Calculated properties

* Ca1 Ga2 Ni2 (space group P4/nmm, no. 129): rev-vdW-DF2 (remark: doubtful: it includes the strain energy of another functional's geometry) E_form -0.47 eV/atom
* B4 Ti3 (space group Immm, no. 71): LDA (remark: doubtful: it includes the strain energy of another functional's geometry) E_form -0.99 eV/atom
* AgRh3Ni3Pt2 (space group Cm): PET-OMat-S (machine-learned potential) E_form 0.08 eV/atom
* F4 Nb1 (space group I4/mmm, no. 139), 2D sheet, 1L nanosheet: optPBE-vdW E_form -3.01 eV/atom
* Ga1 Y1 Zr2 (space group Cmcm, no. 63): PBEsol E_form -0.35 eV/atom
* Mn4 Ti5 W1 (space group P4/mmm, no. 123): PBEsol E_form -0.20 eV/atom
* ordered HgAl0.5In3.5Sb4Te (space group Pm, no. 6): N12 E_form -0.06 eV/atom
* As2 Ca2 Pt1 (space group C2/m, no. 12): LDA (remark: doubtful: it includes the strain energy of another functional's geometry) E_form -1.04 eV/atom
* PbCdSn2Se4 (space group C2/m): PET-MAD-S 1.6 (machine-learned potential) E_form -0.53 eV/atom
* GaInAs2 (space group Pmc21): r2SCAN E_form -0.40 eV/atom
* C2 Fe1 Gd1 (space group Amm2, no. 38): PBEsol (remark: doubtful) E_form -0.34 eV/atom
* Ba1 Sb2 Zn2 (space group P4/nmm, no. 129): PET-OMat-S (machine-learned potential) E_form -0.46 eV/atom
* Al2 Au1 Ti3 (space group P4/mmm, no. 123): vdW-DF3-opt1 (remark: doubtful: it includes the strain energy of another functional's geometry) E_form -0.42 eV/atom
* Pb5 S4 Se2 Sn1 (space group P-3m1, no. 164): HSE06 (remark: doubtful: it includes the strain energy of another functional's geometry) E_form -0.53 eV/atom
* Ni1 Si2 Y6 (space group P-62m, no. 189): OFR2 E_form -0.45 eV/atom
* B2 Ni1 Rh3 (space group C2/m, no. 12): PBEsol E_form -0.28 eV/atom
* ordered In2S1.5Se1.5 (space group C2, no. 5): TM (remark: doubtful: it includes the strain energy of another functional's geometry) E_form -0.59 eV/atom
* Al3 Ga1 In2 Se1 Te5 (space group Cm, no. 8): LDA (remark: doubtful: it includes the strain energy of another functional's geometry) E_form -0.36 eV/atom
* Cd3 S4 Sn1 (space group I-42m, no. 121): SCAN (remark: doubtful: it includes the strain energy of another functional's geometry) E_form -0.58 eV/atom
* Bi1 In2 O5 (space group C2/c, no. 15): r2SCAN E_form -1.46 eV/atom
* Ba1 Ca2 In2 Mg2 (space group R-3m, no. 166): MACE-MPA-0 (machine-learned potential) E_form -0.29 eV/atom
* CoRu5Ni2Cu6 (space group Amm2): r2SCAN E_form 0.20 eV/atom
* Ca2 N3 Nb1 (space group C2/c, no. 15): PET-OMat-S (machine-learned potential) E_form -1.20 eV/atom
* GdYCuO4 (space group Cmcm): PBEsol E_form -2.74 eV/atom